DFT results

| Compound | Space group | System | Functional | Remark | Result |
|---|---|---|---|---|---|
| stillwellite-type PbBPO₅ | - | neutral P self-interstitial, 24-atom supercell | GGA-PBEsol | - | net spin moment of the cell 1 μB; largest spin moment on one atom 0.135 μB |
| O2 V1 | #74 | - | OFR2 | - | net spin moment of the cell 8 μB; largest spin moment on one atom 1.062 μB |
| F1 H4 Mn1 O5 P1 | #2 | neutral vacancy on the O sublattice (site 2 of 5), 24-atom supercell | rVV10 | - | net spin moment of the cell 10 μB; largest spin moment on one atom 4.298 μB |
| Na2AgSbBr6 | R3 | neutral Br vacancy (site 2 of 2), 30-atom cell | mTASK | - | net spin moment of the cell 1 μB; largest spin moment on one atom 0.396 μB |
| Bi2 O6 Pd1 Sr1 | #146 | substitutional Na on the Sr site, 1/4 substitution | r²SCAN | - | net spin moment of the cell 1 μB; largest spin moment on one atom 0.150 μB |
| Ba1 Hf2 O5 | #12 | substitutional P on the O site (site 5 of 8), 1/30 substitution | GGA-PBEsol | - | net spin moment of the cell 1 μB; largest spin moment on one atom 0.471 μB |
| AgNCO | P21/m | Ge substituting for Ag, 1 in 8 | rVV10 | - | net spin moment of the cell 1 μB; largest spin moment on one atom 0.180 μB |
| ZnWO4 | P2/c | Lu substituting for W, 1 in 4 | PBEsol+U | - | net spin moment of the cell 3 μB; largest spin moment on one atom 0.579 μB |
| rock-salt SnTe | Fm-3m | Ti substituting for Sn, 1 in 16 | r2SCAN+rVV10 | - | net spin moment of the cell 2 μB; largest spin moment on one atom 1.728 μB |
| Ruddlesden–Popper Sr3Ti2O7 | I4/mmm | Br substituting for O (site 2 of 3), 1 in 14 | GGA-PBEsol | doubtful | net spin moment of the cell 0.253 μB; largest spin moment on one atom 0.069 μB |
| Cd1 Ge1 O4 Zn1 | #8 | substitutional N on the O site (site 4 of 8), N doping level: 12.5% | AM05 | - | net spin moment of the cell 0.982 μB; largest spin moment on one atom 0.575 μB |
| Ge1 O4 Ti1 | #26 | substitutional Cl on the O site (next to 2 Ge and 1 Ti), 1/16 substitution | HSE06 | doubtful | net spin moment of the cell 1 μB |
| In6 N1 P5 | #25 | neutral N self-interstitial, 24-atom supercell | SCAN+rVV10 | doubtful: the moment doesn't fit the electron count, so bands are partly filled on this k-mesh | net spin moment of the cell 1.113 μB; largest spin moment on one atom 0.322 μB |
| Cl4 Na1 O1 Ta1 | - | neutral vacancy on the Ta sublattice in a sheet, 28-atom supercell | r²SCAN | - | net spin moment of the cell 1 μB; largest spin moment on one atom 0.284 μB |
| Hf1 S3 | #11 | substitutional Cd on the S site (site 3 of 3), 1/24 substitution | r2SCAN+D3(BJ) | doubtful: the moment doesn't fit the electron count, so bands are partly filled on this k-mesh | net spin moment of the cell 0.667 μB; largest spin moment on one atom 0.055 μB |
| Al3 C3 Lu1 | #194 | neutral vacancy on the Al sublattice (3-fold site), 56-atom supercell | r2SCAN+D3(BJ)-ATM | doubtful: the moment doesn't fit the electron count, so bands are partly filled on this k-mesh | net spin moment of the cell 2.044 μB; largest spin moment on one atom 0.400 μB |
| Cr2TiTa2C5 | R3m | V substituting for Ti, 1 in 4 | r²SCAN | not the ground state; doubtful: two programs disagree under PBEsol | net spin moment of the cell 18.58 μB |
| Ca1 O4 W1 | #15 | substitutional vanadium on the W site, 1/4 substitution | GGA-PBEsol | - | net spin moment of the cell 1 μB; largest spin moment on one atom 0.142 μB |
| Hf1 O6 V2 | #12 | substitutional Al on the vanadium site, 1/6 substitution | GGA-PBEsol | - | net spin moment of the cell 4 μB; largest spin moment on one atom 0.661 μB |
| Na2 S6 Sn2 Zn1 | #43 | substitutional Hg on the Na site, 1/8 substitution | optPBE-vdW | doubtful: the moment doesn't fit the electron count, so bands are partly filled on this k-mesh | net spin moment of the cell 0.875 μB; largest spin moment on one atom 0.250 μB |
| Cr1 O5 P1 Zn1 | #2 | neutral Li at an interstitial site, 32-atom supercell | MS-B86bl | doubtful: the moment doesn't fit the electron count, so bands are partly filled on this k-mesh | net spin moment of the cell 0.646 μB; largest spin moment on one atom 3.298 μB |
| Al2 As1 Ga6 Sb7 | #156 | neutral vacancy on the Ga sublattice (site 2 of 6), 48-atom supercell | GGA-PBEsol | doubtful | net spin moment of the cell 0.483 μB; largest spin moment on one atom 0.068 μB |
| chalcopyrite ZnSiN₂ | - | substitutional Li on the Zn site, 1/8 substitution | r²SCAN | - | net spin moment of the cell 1 μB; largest spin moment on one atom 0.141 μB |
| Cd1 Cs2 F6 Ni1 | #225 | substitutional Zn on the Cd site, 1/4 substitution | PBEsol+U | not the ground state | net spin moment of the cell 8 μB; largest spin moment on one atom 1.787 μB |
| Bi2 Cl7 Tl1 | #2 | neutral vacancy on the Cl sublattice (site 2 of 7), 40-atom supercell | LDA | - | net spin moment of the cell 1 μB; largest spin moment on one atom 0.660 μB |
| Co4 Ni1 S8 V1 | #160 | neutral Ni on the S site (next to 4 Co), 28-atom supercell | HSE06 | - | net spin moment of the cell 6 μB; largest spin moment on one atom 2.308 μB |
| C2 Ca1 Mn1 O6 | #148 | substitutional Bi on the Ca site, 1/4 substitution | mBEEF | - | net spin moment of the cell 21 μB; largest spin moment on one atom 4.607 μB |
| CsNaTiO3 | Cmcm | V substituting for Ti, 1 in 8 | r2SCAN+D3(BJ) | - | net spin moment of the cell 1 μB; largest spin moment on one atom 0.765 μB |
| F6 Li3 V1 | #15 | neutral vanadium on the Li site (site 5 of 5), 60-atom supercell | WC | - | net spin moment of the cell 16 μB; largest spin moment on one atom 1.885 μB |
| La1 Nb1 O8 Zr2 | #82 | neutral Nb on the Zr site (4-fold site), 24-atom supercell | GGA-PBEsol | - | net spin moment of the cell 1 μB; largest spin moment on one atom 0.277 μB |
| Ca1 N4 Sr2 W1 | #31 | substitutional Nb on the W site, 1/4 substitution | r2SCAN+D3(BJ) | - | net spin moment of the cell 0.990 μB; largest spin moment on one atom 0.345 μB |
| In3AlP3As | R3m | neutral P vacancy (site 5 of 6), 48-atom cell | GGA-PBEsol | doubtful | net spin moment of the cell 0.498 μB; largest spin moment on one atom 0.051 μB |